Computed values

Q: What does r2SCAN give for stannite-type Cu₂HgGeS₄ (sheared by +3.38% between the [001] and [110] axes)?
A: The min. optical phonon freq. at Γ (imag. as negative) is 44.26 cm⁻¹.